Simulation summary

At the r2SCAN with semicore states level, an In atom (bonded to 4 O at 1.99 to 2.12 Å) in amorphous 2:2:1 indium-gallium-zinc oxide (defect-free, melt-quenched sample 8) (remark: such values missed their lab check, which had only other elements; a learned potential made the glass; the sign means little, as η is near 1) shows a ¹¹⁵In nuclear quadrupole coupling constant (C_Q) of -368 MHz. At the r²SCAN level, an In atom (bonded to 6 O; 3.24 Å from the defect) at interstitial H (charge -1; as a hydroxyl; nearest metals Zn at 2.3 Å, Ga at 2.5 Å, Zn at 2.8 Å, Ga at 2.9 Å and Ga at 3.2 Å) in amorphous InGaZnO4 (remark: such values missed their lab check, which had only other elements; a learned potential made the glass; it may ionize in a larger cell; metals trap two of the electrons, and in HSE06 such forms are almost never as stable as charge +1; includes a lasting rearrangement of the glass) shows a ¹¹⁵In nuclear quadrupole coupling constant (C_Q) of 232 MHz and a η (EFG) of 0.32.